Calculated properties

Q: What does LAK on r2SCAN geometries give for N-substituted SiGe (F-43m, 0.926% N occupancy on the Ge site, 2.2×10²⁰ cm⁻³) (periodically doped ordered alloy, neutral dopants in the 3m-symmetric configuration, cell held at the pristine r2SCAN size and shape, no spin-orbit interaction) (remark: not checked against measurements)?
A: The atom-projected weight of N at the conduction band edge EC is 1.4 % and the exchange splitting of the conduction band minimum (minority minus majority spin) is -0.041 eV.